1. rutile tin dioxide (P4₂/mnm, #136), interstitial Fe atom (Feᵢ), charge +2, 4 unpaired electrons, no free-carrier scattering, 1e20 defects/cm³: r2SCAN + T-matrix and Boltzmann transport (remark: this method missed its lab check on dopants that give free carriers; the defect's scattering is probably a little low; leaves out scattering by the defect's spin or reorientation) mean phonon-defect scattering rate from the force-constant change alone (1.5 THz) 2.4 ns⁻¹, mean phonon-defect scattering rate from the force-constant change alone (2 THz) 9.9 ns⁻¹, mean phonon-defect scattering rate from the force-constant change alone (3 THz) 73 ns⁻¹, mean phonon-defect scattering rate from the force-constant change alone (4 THz) 84 ns⁻¹, mean phonon-defect scattering rate from the force-constant change alone (6 THz) 100 ns⁻¹, mean phonon-defect scattering rate from the force-constant change alone (8 THz) 130 ns⁻¹